Calculated properties

compound  case  functional  remark  result
reaction Rh(EtCp)(chd)* → Rh(chd)* + (EtCp)* on Rh(111) precovered with 1.3 (EtCp) per nm²  1.57 nm² cell, chd: 1,3-cyclohexadiene  harmonic transition-state theory on r2SCAN+rVV10//rev-vdW-DF2  the same calculation in rev-vdW-DF2 missed its lab check on clean surfaces' barriers; the path may rise further; only an estimate, as no saddle converged; the slab's lower magnetic state isn't used; may be too fast, as any rise to the separated fragments isn't counted  log10 of the forward rate constant in s⁻¹ (200 °C) 7.4; log10 of the forward rate constant in s⁻¹ (300 °C) 8.3; log10 of the forward rate constant in s⁻¹ (400 °C) 8.8
BH3* → BH2* + H* on Ru(0001) with 1.3 hfac ligands per nm² preadsorbed  1.59 nm² cell, hfac: hexafluoroacetylacetonate  harmonic transition-state theory on optB88-vdW//rev-vdW-DF2  the same calculation in rev-vdW-DF2 missed its lab check on clean surfaces' barriers  log10 of the forward rate constant in s⁻¹ (200 °C) 10.7; log10 of the forward rate constant in s⁻¹ (300 °C) 11.2; log10 of the forward rate constant in s⁻¹ (400 °C) 11.6; log10 of the backward rate constant in s⁻¹ (300 °C, per site at unit coverages) 11.7
reaction MoH2(Cp)* → MoH(Cp)* + H* on Mo(321)  -  harmonic transition-state theory on optB88-vdW//rev-vdW-DF2  the same calculation in rev-vdW-DF2 missed its lab check on barriers  log10 of the forward rate constant in s⁻¹ (300 °C) 11.1; log10 of the forward rate constant in s⁻¹ (400 °C) 11.4
the reaction CH2CHO* + O* → CH2CO* + OH* on Pt(111)  -  harmonic transition-state theory on rev-vdW-DF2  this method missed its lab check on barriers  log10 of the forward rate constant in s⁻¹ (200 °C, per site at unit coverages) 2.5; log10 of the forward rate constant in s⁻¹ (300 °C, per site at unit coverages) 4.5; log10 of the forward rate constant in s⁻¹ (400 °C, per site at unit coverages) 5.9; log10 of the backward rate constant in s⁻¹ (300 °C, per site at unit coverages) -1.3
*CH2CH → *C2H2 + *H over Ir(100)  -  harmonic transition-state theory on optB88-vdW//rev-vdW-DF2  the same calculation in rev-vdW-DF2 missed its lab check on barriers  log10 of the forward rate constant in s⁻¹ (200 °C) 10.5; log10 of the forward rate constant in s⁻¹ (300 °C) 11.0; log10 of the forward rate constant in s⁻¹ (400 °C) 11.3; log10 of the backward rate constant in s⁻¹ (300 °C, per site at unit coverages) 4.0
reaction Ni(tmeda)Cl* + Al(CH3)2Cl2* → Ni(tmeda)(CH3)Cl* + Al(CH3)Cl2* on Al-terminated NiAl(100)  tmeda: tetramethylethylenediamine  harmonic transition-state theory on rev-vdW-DF2  this method missed its lab check on barriers  log10 of the forward rate constant in s⁻¹ (200 °C, per site at unit coverages) -5.8; log10 of the forward rate constant in s⁻¹ (300 °C, per site at unit coverages) -2.7; log10 of the forward rate constant in s⁻¹ (400 °C, per site at unit coverages) -0.6
AlH(CH3)Cl* → Al(CH3)Cl* + H* on Al/Cu-terminated θ-CuAl2(101)  -  harmonic transition-state theory on RPBE//rev-vdW-DF2  -  log10 of the forward rate constant in s⁻¹ (200 °C) 12.5; log10 of the forward rate constant in s⁻¹ (300 °C) 12.8; log10 of the forward rate constant in s⁻¹ (400 °C) 12.9; log10 of the backward rate constant in s⁻¹ (300 °C, per site at unit coverages) 10.6; log10 of the reaction probability per collision from the gas (300 °C) 0.0
Si2H6(ads) → SiH3SiH2(ads) + H(ads) over Cp-precovered (1.9 per nm²) Co/Si-terminated CoSi(100)  1.56 nm² cell  harmonic transition-state theory on rev-vdW-DF2  this method missed its lab check on clean surfaces' barriers; it may split as it lands  log10 of the forward rate constant in s⁻¹ (200 °C) 11.5; log10 of the forward rate constant in s⁻¹ (300 °C) 11.8; log10 of the forward rate constant in s⁻¹ (400 °C) 12.0
the reaction Hf(N(CH3)2)3(NH3)* → Hf(N(CH3)2)3* + NH3* on Hf/N-terminated HfN(100)  -  harmonic transition-state theory on optB88-vdW//rev-vdW-DF2  the same calculation in rev-vdW-DF2 missed its lab check on barriers; the barrier may be too low, as DFT didn't follow the whole path  log10 of the forward rate constant in s⁻¹ (200 °C) 3.2; log10 of the forward rate constant in s⁻¹ (300 °C) 4.9; log10 of the forward rate constant in s⁻¹ (400 °C) 6.0; log10 of the backward rate constant in s⁻¹ (300 °C, per site at unit coverages) -1.5
reaction Ti(N(CH3)2)2Cl2* + SiCl3* → Ti(N(CH3)2)2Cl* + SiCl4* on Si/Ti-terminated C54-TiSi2(131) (axes a < b < c)  -  harmonic transition-state theory on r2SCAN+rVV10//rev-vdW-DF2  the same calculation in rev-vdW-DF2 missed its lab check on barriers; close to its periodic image, so may depend on the cell's size; only an estimate, as no saddle converged; further bonds break past the saddle  log10 of the forward rate constant in s⁻¹ (200 °C, per site at unit coverages) -2.0; log10 of the forward rate constant in s⁻¹ (300 °C, per site at unit coverages) 0.8; log10 of the forward rate constant in s⁻¹ (400 °C, per site at unit coverages) 2.7; log10 of the backward rate constant in s⁻¹ (300 °C, per site at unit coverages) 12.8
the reaction SiF3I* → SiF3* + I* on Co/Si-terminated CoSi2(110)  -  harmonic transition-state theory on r2SCAN+rVV10//rev-vdW-DF2  the same calculation in rev-vdW-DF2 missed its lab check on barriers  log10 of the forward rate constant in s⁻¹ (200 °C) 9.0; log10 of the forward rate constant in s⁻¹ (300 °C) 9.6; log10 of the forward rate constant in s⁻¹ (400 °C) 10.0; log10 of the backward rate constant in s⁻¹ (300 °C, per site at unit coverages) -2.9; log10 of the reaction probability per collision from the gas (300 °C) -2.0
the reaction SiH3CH3* → CH3* + SiH3* on Si-terminated tetragonal WSi2(112) precovered with 14.5 Si per nm²  1.24 nm² cell  harmonic transition-state theory on rev-vdW-DF2  this method missed its lab check on clean surfaces' barriers; the surface itself rearranges; the layer rearranges into a lower form than its reference; an adsorbed state may be short-lived; the search may have missed a lower arrangement of the layer  log10 of the forward rate constant in s⁻¹ (200 °C) -7.5; log10 of the forward rate constant in s⁻¹ (300 °C) -4.1; log10 of the forward rate constant in s⁻¹ (400 °C) -1.7
AlF3* dissociation to AlF2* + F* on the RuAl(110) surface exposing both Al and Ru  -  harmonic transition-state theory on r2SCAN+rVV10//rev-vdW-DF2  the same calculation in rev-vdW-DF2 missed its lab check on barriers; the slab's lower magnetic state isn't used  log10 of the forward rate constant in s⁻¹ (200 °C) 5.8; log10 of the forward rate constant in s⁻¹ (300 °C) 7.1; log10 of the forward rate constant in s⁻¹ (400 °C) 8.0; log10 of the backward rate constant in s⁻¹ (300 °C, per site at unit coverages) 11.2; log10 of the reaction probability per collision from the gas (300 °C) 0.0
the reaction AlBr2I* → AlBrI* + Br* on Al-terminated D023-ZrAl3(110)  -  harmonic transition-state theory on rev-vdW-DF2  this method missed its lab check on barriers  log10 of the forward rate constant in s⁻¹ (200 °C) 12.2; log10 of the forward rate constant in s⁻¹ (300 °C) 12.3; log10 of the forward rate constant in s⁻¹ (400 °C) 12.3; log10 of the backward rate constant in s⁻¹ (300 °C, per site at unit coverages) 10.9; log10 of the reaction probability per collision from the gas (300 °C) 0.0
elementary step *SiHI2 → *SiHI + *I over Sc/Si-terminated ScSi(010) (lattice parameters ordered c < a < b)  -  harmonic transition-state theory on RPBE//rev-vdW-DF2  the saddle has no imaginary mode on a rigid slab; a reactant or product has no intact minimum; further bonds break past the saddle  log10 of the forward rate constant in s⁻¹ (200 °C) 12.1; log10 of the forward rate constant in s⁻¹ (300 °C) 12.2; log10 of the forward rate constant in s⁻¹ (400 °C) 12.2
reaction SiH3Cl* → SiH3* + Cl* on Ni-terminated δ-Ni2Si(100) (axes b < a < c) precovered with 5.7 CO per nm²  1.05 nm² cell  harmonic transition-state theory on optB88-vdW//rev-vdW-DF2  the same calculation in rev-vdW-DF2 missed its lab check on clean surfaces' barriers; the layer rearranges into a higher form than its reference, and a lower one may exist; it may split as it lands; the barrier may be too high, as the path starts above the reactants' lowest state; no saddle was found on the path  log10 of the forward rate constant in s⁻¹ (200 °C) 3.7; log10 of the forward rate constant in s⁻¹ (300 °C) 5.5; log10 of the forward rate constant in s⁻¹ (400 °C) 6.7
the reaction Si3H8* → SiH3SiH2* + SiH3* on Si-terminated NbSi2(10-12) precovered with 7.8 CH3 per nm²  1.53 nm² cell  harmonic transition-state theory on rev-vdW-DF2  this method missed its lab check on clean surfaces' barriers; the surface itself rearranges; it may split as it lands; the saddle has no imaginary mode on a rigid slab; the layer rearranges into a higher form than its reference, and a lower one may exist; may include a further rebuilding of the surface; further bonds break past the saddle  log10 of the forward rate constant in s⁻¹ (200 °C) -1.1; log10 of the forward rate constant in s⁻¹ (300 °C) 0.8; log10 of the forward rate constant in s⁻¹ (400 °C) 2.1
elementary step Al(CH3)Cl* + * → AlCl* + CH3* on Co(0001)  -  harmonic transition-state theory on rev-vdW-DF2  this method missed its lab check on barriers  log10 of the forward rate constant in s⁻¹ (200 °C) 8.2; log10 of the forward rate constant in s⁻¹ (300 °C) 8.9; log10 of the forward rate constant in s⁻¹ (400 °C) 9.3; log10 of the backward rate constant in s⁻¹ (300 °C, per site at unit coverages) 7.8
SiH3CH3* → SiH2CH3* + H* on I-precovered, Si-terminated tetragonal MoSi2(112) (5.6 I/nm²)  1.24 nm² cell  harmonic transition-state theory on rev-vdW-DF2  this method missed its lab check on clean surfaces' barriers; the surface itself rearranges; the barrier may be far too high, as the path may not begin at the reactant's lowest pose; the layer rearranges into a higher form than its reference, and a lower one may exist; the search may have missed a lower arrangement of the layer  log10 of the forward rate constant in s⁻¹ (200 °C) 1.7; log10 of the forward rate constant in s⁻¹ (300 °C) 3.6; log10 of the forward rate constant in s⁻¹ (400 °C) 4.9
SiClI3_ads → SiClI2_ads + I_ads on silicon-terminated Mo5Si3(110)  -  harmonic transition-state theory on rev-vdW-DF2  this method missed its lab check on barriers  log10 of the forward rate constant in s⁻¹ (200 °C) -0.3; log10 of the forward rate constant in s⁻¹ (300 °C) 2.0; log10 of the forward rate constant in s⁻¹ (400 °C) 3.6; log10 of the backward rate constant in s⁻¹ (300 °C, per site at unit coverages) -3.0; log10 of the reaction probability per collision from the gas (300 °C) 0.0